Zn4SSe2Te (space group #160); r2SCAN meta-GGA; ρ: 5.155 g/cm^3; average nearest-neighbor distance: 2.433 Å; unit cell dimension a: 4.040 Å; lattice constant c: 39.59 Å; average Zn-site bond length (4 nearest neighbors): 2.477 Å
TiGa2 (space group #65); r2SCAN meta-GGA (remark: doubtful: the cells may differ in a second way, such as a distortion that only some of them made, so their differences needn't come from the stated change); ρ: 6.647 g/cm^3; average nearest-neighbor distance: 2.550 Å; average nearest-neighbor distance around Ga (CN = 3): 2.521 Å
Lu2RuAgC (space group #123); r2SCAN meta-GGA; ρ: 10.56 g/cm^3; average nearest-neighbor distance: 2.355 Å; unit cell dimension a: 4.820 Å; lattice constant c: 3.866 Å; average Lu-site bond length (2 nearest neighbors): 2.410 Å
Ta4NbMo7 (space group #139); r2SCAN meta-GGA; ρ: 12.52 g/cm^3; average nearest-neighbor distance: 2.768 Å; unit cell dimension a: 4.530 Å; lattice constant c: 19.25 Å; average nearest-neighbor distance around Mo (CN = 8): 2.773 Å; average nearest-neighbor distance around Nb (CN = 8): 2.759 Å